Crystal	Space group	System	Method	Remark	Result
Be3Nb	R-3m, no. 166	tungsten-for-niobium substitution (16-fold site), 1 in 12	r2SCAN meta-GGA	-	cell parameter a 4.546 Å; c-axis length 20.98 Å; average distance from the dopant site to its 16 nearest neighbors 2.665 Å; relative change in volume per atom -0.816 %
Mn2Sn3O8	C2/m, no. 12	(100) face, 10.0 Å film	HSE06 hybrid DFT	-	calculated E_g 2.41 eV
In7P5Sb2	Cm, no. 8	zinc-for-indium substitution (site 6 of 7), 1 in 21	DFT-LDA	doubtful	total spin moment per cell 0.000 μ_B; largest local spin magnetic moment μ_spin 0.000 μ_B
MgCd4SeTe4	Cm, no. 8	(010) face, 9.1 Å film	DFT-LDA	-	CBM depth below vacuum 4.20 eV
RuFeAl2	Fm-3m, no. 225	silicon-for-aluminum substitution, 1 in 16	r2SCAN meta-GGA	doubtful: the cells may differ in a second way, such as a distortion that only some of them made, so their differences needn't come from the stated change	N(E) within ~0.4 eV of E_F 0.424 states/eV per atom; DOS spin polarization near E_F -17.24 %; total spin moment per cell 7.452 μ_B; largest local spin magnetic moment μ_spin 2.383 μ_B
In8TeS2Se5	-	neutral antisite selenium on the sulfur sublattice (site 2 of 2) in a sheet, 32-atom cell	DFT (PBEsol)	doubtful	ionization potential 5.72 eV
TiRhPdGa	I-4m2, no. 119	lead-for-gallium substitution, 1 in 8	DFT (PBEsol)	-	N(E) within ~0.4 eV of E_F 0.587 states/eV per atom
Ca2Ir2Ni	Immm, no. 71	(100) face, 4.3 Å film	r2SCAN meta-GGA	doubtful: the average over energy may be far from the value at the Fermi level itself, and can even change the other way	N(E) within ~0.2 eV of E_F 0.978 states/eV per atom
Ti3Ir2Zn3	P-62m	(10-10) surface, 18.1 Å film	DFT (PBEsol)	-	N(E) within ~0.2 eV of E_F 0.736 states/eV per atom
CdZn4S4Se	I-4m2, no. 119	-	r2SCAN+D4	-	harmonic mean of the directional hole effective masses 0.389 mₑ
W2S3Se	Cm, no. 8	ultrathin sheet, 1 layer	rev-vdW-DF2	doubtful	ionization potential 5.94 eV
PdRuF6	R-3, no. 148	-	DFT (PBEsol)	without LO-TO splitting	highest-frequency Γ mode without LO–TO splitting 555 cm⁻¹
Li4Cd2Si2SeS5Te2	P1, no. 1	-	MACE-MPA-0 (machine-learned potential)	-	polycrystalline shear modulus in the Voigt-Reuss-Hill approximation 15.54 GPa; Young's modulus (Voigt–Reuss–Hill average) 40.37 GPa; highest zone-center phonon frequency of the computed cell 488.6 cm⁻¹; alloy formation enthalpy from the Cm parent compounds Li2CdSiSe3Te and Li2CdSiS3Te -0.494 meV/atom; polycrystalline Poisson's ratio ν (Hill average) 0.299; isotropic aggregate V_P 3.928 km/s
SrO3	Aea2	(100) surface, 8.8 Å film	r2SCAN meta-GGA	-	calculated E_g 2.81 eV
W3Ti5Si8	Pmm2, no. 25	neutral silicon-site vacancy (site 2 of 4), 32-atom cell	HISS+SOC	-	N(E) within ~0.4 eV of E_F 0.390 states/eV per atom
Ta4NbMo	Amm2, no. 38	-	r2SCAN meta-GGA	-	ρ 14.35 g/cm^3; average nearest-neighbor distance 2.783 Å; cell parameter a 4.667 Å; cell parameter along the b axis 3.269 Å; c-axis length 13.84 Å; average nearest-neighbor distance around Nb (CN = 8) 2.831 Å
Au2InSn3	P-6m2, no. 187	mercury-for-gold substitution (next to 1 Au, 1 In and 6 Sn), 1 in 12	r2SCAN meta-GGA	-	cell parameter a 4.396 Å; c-axis length 18.09 Å; average distance from the dopant site to its 8 nearest neighbors 2.989 Å; relative change in volume per atom 0.933 %
Cs2IrBr5	P4/mmm, no. 123	-	DFT (PBEsol)	-	volume 36.0 Å3/atom
V4Al3	I4/mmm, no. 139	(100) face, 6.2 Å film	DFT (PBEsol)	-	surface formation energy 2.49 J/m^2
Sr3BeN2O	P4/mmm, no. 123	(110) face, 13.2 Å film	HSE06 hybrid DFT	-	CBM depth below vacuum 1.51 eV
HfZrS2Se2	-	As substituting for S (next to 2 Hf and 1 Zr) in a sheet, 1 in 12	DFT (PBEsol)	doubtful	substitutional energy 2.50 eV
AuAsTe	P-1	-	MS-PBEl	doubtful: it includes the strain energy of another functional's geometry	heat of formation -0.03 eV atom⁻¹
Sr2CaAu2	P4/mbm, no. 127	tantalum-for-calcium substitution, 1 in 6	vdW-DF3-opt2	doubtful: it includes the strain energy of another functional's geometry	substitutional energy 3.44 eV
CoPt2Ni3	P-3m1, no. 164	(10-10) face, 6.8 Å film	HSE06 hybrid DFT	doubtful: the run may have ended in a false, metastable or unconverged electronic or spin state	magnetic moment per atom 0.97 Bohr magnetons per atom